* a-HfO₂ with a surface OH coverage of 6.7 per nm², reaction O-H* + Hf(MeCp)2Me(OMe) → O-Hf(MeCp)2(OMe)* + CH4 (Hf(MeCp)2Me(OMe) = methoxo(methyl)bis(methylcyclopentadienyl)hafnium) at a full inhibitor layer of butylphosphonic acid (bound by BuPO3H2 + OH* → PC4H10O3* + H2O; 3.3 per nm²), lateral cell area 1.19 nm², under 10 Pa of gas: transition-state theory on HSE06-D3(BJ)//r2SCAN+rVV10 (remark: not checked against measurements; a spectator ligand has slipped on or left its metal; an unconfirmed saddle; one patch of a glass that a learned potential made; the separated products may be too high; with estimated vibrations) base-10 logarithm of the per-site net rate in s⁻¹ at 150 °C, assuming no competing reactions -25.3, base-10 logarithm of the per-site net rate in s⁻¹ at 250 °C, assuming no competing reactions -21.4, base-10 logarithm of the per-site net rate in s⁻¹ at 350 °C, assuming no competing reactions -18.7
* underdense amorphous InGaZnO₄ of density 5.24 g/cm³, O atom (bonded to 2 Ga and 1 Zn; 2.83 Å from the defect) at an O vacancy holding one H (charge -1; as H on metal; the missing O was bonded to 2 Ga and 1 Zn; nearest metals Ga at 1.8 Å, Ga at 1.9 Å, Zn at 2.4 Å, Zn at 3.1 Å and Zn at 3.3 Å): DFT (r2SCAN) (remark: such values missed their lab check; a learned potential made the glass; metals trap two of the electrons, and in HSE06 such forms are almost never as stable as charge +1) nuclear quadrupole coupling constant C_Q of ¹⁷O 4.51 MHz, asymmetry parameter of the nuclear quadrupole interaction 0.59
* α-quartz O₂Si, oxygen–silicon divacancy (V_O–V_Si), charge +1, spin 1/2, about C1 symmetry, nucleus: O with 2 Si at 1.71 to 1.72 Å, part of the defect, 2.93 Å from the atom with the most spin: DD-PBE0 on HSE06 geometries (remark: this charge is never the stable one) a_iso(¹⁷O) -0.40 MHz, ¹⁷O anisotropic hfi parameter (A∥ − a)/2 -0.85 MHz, ¹⁷O quadrupole coupling constant -8.09 MHz, spin density integrated over the atom's Voronoi cell 0.003 electrons
* surface reaction RuCl₂(CO)₃(ads) + SiI₃(ads) → RuCl(CO)₃(ads) + SiClI₃(ads) on the Ru/Si-terminated (110) surface of CsCl-type RuSi: harmonic transition-state theory on RPBE//rev-vdW-DF2 (remark: further bonds break past the saddle) log10 of the forward rate coefficient in s⁻¹ per surface site at 200 °C, for unit coverages of the reactants 4.3, log10 of the forward rate coefficient in s⁻¹ per surface site at 300 °C, for unit coverages of the reactants 5.8, log10 of the forward rate coefficient in s⁻¹ per surface site at 400 °C, for unit coverages of the reactants 6.8, log10 of the backward rate constant in site⁻¹ s⁻¹ at 300 °C and unit coverages 12.0